Calculations on an F atom (bonded to 2 Hf of the surface) of reacted NF3 (split into NO (with O from the slab, with no bond to the surface) and 3 × F (on Hf)) on fluorinated monoclinic HfO2(001), with 7.6 bridging F per nm² (coverage 0.95 per nm²) with r2SCAN ΔSCF on r2SCAN+rVV10 geometries (remark: not checked against measurements; one of several forms of this termination; the surface is metastable, as it has a lower form; other products may be lower) yield a ΔBE(F 1s) vs. F bonded to N in NF3(g) of -2.79 eV, an initial-state term of ΔE_B(F 1s) relative to F attached to N in NF3 gas of -1.02 eV and an electronic relaxation part of the fluorine 1s XPS shift, referenced to F attached to N in NF3 vapour of -1.77 eV.